hexagonal silver rhodium oxide AgRhO2 (10-12) surface (P6_3/mmc, no. 194) by r²SCAN+U+rVV10 -> surface formation energy 1.67 J m-2
monoclinic barium strontium chromium oxide Ba24Sr11CrO36 (10-1) surface (Pm, no. 6) by r2SCAN -> surface formation energy 0.42 J m-2
orthorhombic strontium rhodium oxide Sr2RhO3 (001) surface (Immm, no. 71) by r2SCAN -> surface formation energy 0.75 J m-2
monoclinic Cs3HTe2 (10-1) surface (P2_1/c, no. 14) by r²SCAN+rVV10 -> surface formation energy 0.25 J m-2
orthorhombic indium(II) sulfide (110) surface by r²SCAN+rVV10 -> surface formation energy 0.66 J m-2
schafarzikite-type zinc antimonite (210) surface by r²SCAN+rVV10 -> surface formation energy 0.60 J m-2
trigonal Ta2Be3 intermetallic (P-3m1, no. 164), (0001) surface by r2SCAN -> surface formation energy 2.55 J m-2
cubic In4AsP3 (310) surface (P-43m, no. 215) by r2SCAN -> surface formation energy 0.83 J m-2
hexagonal Sc2CSb (20-21) surface (P6_3/mmc, no. 194) by r2SCAN -> surface formation energy 1.18 J m-2
monoclinic Ga3AsTe3 (10-1) surface (Cm, no. 8) by r²SCAN+rVV10 -> surface formation energy 0.54 J m-2
A15 niobium metal (211) surface by r2SCAN -> surface formation energy 2.24 J m-2 [measured: Nb (Im-3m): mean surface energy = 2.1 J/m² (high temperature, near melting point)]
LaGa6 (P4/nbm), (201) surface by r2SCAN -> surface formation energy 0.71 J m-2